Computed values

FeRu3Ga12 (space group Amm2) (+3.6% biaxial strain in the (001) plane, other dimensions held) was studied in HSE, where its nearest-neighbor distance averaged over all atoms equals 2.470 Å, its distance from ruthenium to the closest atom in its first coordination shell equals 2.418 Å and its maximum distance from Ru to its first-shell neighbors equals 2.987 Å.
HgCd3Se2Te2 (space group Amm2) (on the lattice of PbCd3Se2Te2) was studied in r²SCAN, where its nearest-neighbor distance averaged over all atoms equals 2.732 Å and its mean distance d_avg of the 4 nearest atoms from the Hg site equals 2.818 Å.
BaSrGe (space group F-43m) (on the lattice of BaSrSi) was studied in r²SCAN, where its nearest-neighbor distance averaged over all atoms equals 3.394 Å and its mean distance d_avg of the 8 nearest atoms from the Ge site equals 3.394 Å.
Within r²SCAN, In2GaP2As (space group Cm) (on the lattice of In2GaP2Sb) is found to have a nearest-neighbor distance averaged over all atoms of 2.511 Å and a mean distance d_avg of the 4 nearest atoms from the As site of 2.638 Å.
WReS3Te (space group P3m1) (+3.38% shear strain between [0001] and [1-100]) was studied in r2SCAN+D3(BJ), where its nearest-neighbor distance averaged over all atoms equals 2.451 Å, its distance from sulfur to the closest atom in its first coordination shell equals 2.345 Å and its maximum distance from S to its first-shell neighbors equals 2.413 Å.
Within r²SCAN, Ca2LaRuO6 (space group P-1) (on the lattice of Ba2LaRuO6) is found to have a nearest-neighbor distance averaged over all atoms of 2.146 Å and a mean distance d_avg of the 12 nearest atoms from the Ca site of 3.005 Å.
Within GGA-PBEsol, hexagonal MgCo5 intermetallic (space group P-62m) (using the MgRh5 cell parameters) is found to have a nearest-neighbor distance averaged over all atoms of 2.481 Å and a mean distance d_avg of the 12 nearest atoms from the Co site of 2.680 Å.
triclinic lithium iron chloride (LiFeCl6) (space group P-1) (using the LiRuCl6 cell parameters) was studied in GGA-PBEsol, where its nearest-neighbor distance averaged over all atoms equals 2.262 Å and its mean distance d_avg of the 6 nearest atoms from the Fe site equals 2.219 Å.